At the PET-MAD-S 1.6 (machine-learned potential) level, Al₃SbAs₂ (P3m1) shows a formation energy from the elements of -0.46 eV per atom.

At the DFT-PBE level, the hexagonal ZnTe (112̄0) surface (P6₃mc) (6.5 Å thick layer) shows an electron affinity of 3.43 eV. As measured, ZnTe (zincblende, F-43m) has an electron affinity of 3.53 eV (300 K).

According to PET-OMAD-S (machine-learned potential), a neutral Zr vacancy defect (Vac_{Zr}) in NbZrN₂ (P6̄m2) (36-atom supercell, referenced to the pure elements) has an E_f of 2.88 eV.

At the DFT-PBE level, AlB₃N₄ (P4̄3m) shows a highest Gamma-point phonon wavenumber of the calculated cell of 1011 cm-1 and a ΔH_mix relative to BN (F4̄3m) and AlN (F4̄3m) of 297.7 meV per atom.

At the PBE+D3(BJ) level, a neutral I vacancy defect (Vac_{I}) in NaI (Fm3̄m) (32-atom cell, Na-rich growth conditions) shows an E_f of 1.00 eV.

According to DFT (LDA), ordered Al₁.₅In₀.₅O₃ (R3) has an orientationally averaged effective hole mass (harmonic average) of 2.046 mₑ, a polycrystalline shear modulus in the Voigt-Reuss-Hill approximation of 123.8 GPa, a VRH-averaged elastic modulus E of 314.6 GPa, a highest Gamma-point phonon wavenumber of the calculated cell of 719.3 cm-1, a ΔH_mix relative to In₂O₃ (R3̄c) and Al₂O₃ (R3̄c) of 50.09 meV per atom and a Hill-averaged Poisson ratio of 0.270.

According to PBE+D4, a neutral C vacancy defect (Vac_{C}) in Pu2C3-type La₂C₃ (40-atom cell, La-rich growth conditions) (remark: doubtful: it includes the strain energy of another functional's geometry) has an E_f of 0.54 eV.

At the PBE+rVV10L level, the (100) surface of AuCu2Sn (Ama2) (8.7 Å film) shows a density of states N(E) averaged over approximately E_F ± 0.2 eV of 0.259 states/eV per atom.

According to DFT-r2SCAN, a neutral Ta vacancy defect (Vac_{Ta}) (8-fold site) in γ-Ta₅Si₃ (32-atom cell, Ta-rich growth conditions) has an E_f of 1.86 eV.

At the DFT (LDA) level, the (010) surface of TiSnO4 (Cmmm) (13.3 Å film) shows a surface formation energy of 0.95 J/m2.

According to DFT-PBE, the theta-Al₂O₃ (001) surface (21.9 Å thick layer) has an ionisation energy of 6.78 eV.

At the DFT-r2SCAN level, the Cr₂WP₃ (112̄0) surface (P6̄m2) (6.2 Å thick layer) (remark: doubtful) shows a density of states N(E) averaged over approximately E_F ± 0.2 eV of 0.909 states/eV per atom.

According to HSE06+D3(BJ), the (001) surface of monoclinic HfO2 (P21/c) (7.9 Å film) has an electron affinity of 2.35 eV. Measurements on HfO2 (phase not stated) find an electron affinity of 2.7 eV.

At the DFT-PBE level, the Ti₂Hf (110) surface (C2/m) (11.5 Å thick layer) (remark: doubtful: it includes the strain energy of another functional's geometry) shows a surface formation energy of 1.92 J/m2.

According to r²SCAN+D3(BJ), H substituting for O in CaSeO4 (I41/a) (1 in 16) (remark: doubtful: it includes the strain energy of another functional's geometry) has an energy of substitution of 3.48 eV.

At the DFT-PBE level, the SnGe₂SeTe₂ (112̄0) surface (P3m1) (6.4 Å thick layer) (remark: doubtful: the cell's symmetry or starting geometry may have kept it from a lower structure) shows an ionisation energy of 4.83 eV.

At the HSE03 level, ordered KCl₀.₅I₀.₅ (P4/mmm) shows a calculated band gap E_g of 5.18 eV.

According to DFT (LDA), a neutral Al vacancy defect (Vac_{Al}) (next to 11 Al and 1 Cu) in Al₆Cu (C2/m) (28-atom cell, Cu-rich growth conditions) (remark: doubtful: it includes the strain energy of another functional's geometry) has an E_f of 0.76 eV.

At the PET-OMat-S (machine-learned potential) level, a neutral Sc antisite on the In site (Sc_{In}) in In₂Cu₃ScO₆ (C2/m) (36-atom supercell, referenced to the pure elements) shows an E_f of -4.91 eV.

At the r²SCAN+rVV10 level, BiSb5Se3Te6 (Cm) shows a mean atomic volume of 31.3 A^3/atom.

At the PBE0@PBE level, the Mg₂PCl (112̄0) surface (P6̄m2) (11.2 Å thick layer) shows a calculated band gap E_g of 3.07 eV.

At the DFT-PBEsol level, Ni₂Co₂FeAl₃ (I4mm) shows a magnetic moment of 0.62 μ_B/atom.

At the HSEsol level, YKF₂I₂ (R3m) shows a calculated largest gap near E_F of 1.203 eV and a calculated gap between the highest occupied and lowest unoccupied levels of 1.203 eV.

At the PET-MAD-S 1.6 (machine-learned potential) level, a neutral Mo vacancy in cubic perovskite BaMoO3 (Pm-3m) (35-atom cell, from the pure elements) shows an E_f of 0.56 eV.

At the r²SCAN+rVV10 level, a neutral In vacancy defect (Vac_{In}) (site 1 of 4) in ordered InSe₀.₇₅S₀.₂₅ (P3m1) (32-site supercell) shows a calculated largest gap near E_F of 0.452 eV and a calculated gap between the highest occupied and lowest unoccupied levels of 0.000 eV.

According to PET-OMat-S (machine-learned potential), the (100) surface of In2S2Se (C2) (14.8 Å film) has a surface formation energy of 0.23 J/m2.

At the DFT-PBE level, the ordered Zr₀.₅Ti₀.₅O₂ (100) surface (I4̄m2) (7.8 Å thick layer) (remark: doubtful: it includes the strain energy of another functional's geometry) shows a surface formation energy of 0.55 J/m2.

According to DFT-PBE, RbGaS2 (C2/c) has a calculated band gap E_g of 2.90 eV.

At the DFT (LDA) level, ordered Zr₀.₅Ti₀.₅Si (Pmn2₁) shows a density of states N(E) averaged over approximately E_F ± 0.2 eV of 0.300 states/eV per atom.

At the DFT-PBE level, a nanosheet of AlCuSe₂ (Amm2) (2-layer) shows a density of states N(E) averaged over approximately E_F ± 0.2 eV of 0.199 states/eV per atom.

According to DFT-PBEsol, LaSO (Cmce) has a formation energy from the elements of -2.73 eV per atom.

According to PBE+D3(BJ), a neutral Sb vacancy defect (Vac_{Sb}) in In₃PAsSb (P3m1) (24-site supercell) (remark: doubtful) has a net spin magnetic moment per cell of 0.330 μ_B and a largest on-site spin moment of 0.075 μ_B.